Calculated properties

1. amorphous phase of In-Ga-Zn-O with 1:1:2 cation stoichiometry, O atom (bonded to 1 In and 3 Zn at 1.95 to 2.11 Å), defect-free, quenched sample 4: LAK on r2SCAN geometries (remark: such values missed their lab check; a learned potential made the glass) ¹⁷O quadrupole coupling constant (C_Q) -2.71 MHz
2. the gas-phase dissociative ionization e⁻ + SiHEt3 → SiEt3⁺ + H + 2 e⁻: r2SCAN-D4//ωB97X-D3(BJ) (remark: not checked against measurements) thermodynamic threshold energy at 0 K 9.87 eV
3. wurtzite zinc oxide [P6_3mc], As-on-O substitution, charge -1, atom: As with 4 Zn at 2.28 to 2.29 Å, part of the defect: HSE06 ΔSCF on r2SCAN geometries (remark: such values missed their lab check) As 3d binding energy minus that of arsenic substituting for zinc in charge state +3 -8.03 eV
4. IGZO [P2/m], Au-on-Ga substitution, Ga and Zn ordered in rows, charge +1, spin 1/2, about Cs symmetry, nucleus: In with 6 O at 2.13 to 2.23 Å, 4.85 Å from the atom with the most spin, mean of 2 alike: PBEsol on HSE06 geometries (remark: the isotropic part lacks core polarization) isotropic part of the ¹¹⁵In hyperfine interaction -6.15 MHz, ¹¹⁵In anisotropic HF coupling A_aniso (A∥ = A_iso + 2A_aniso) 0.33 MHz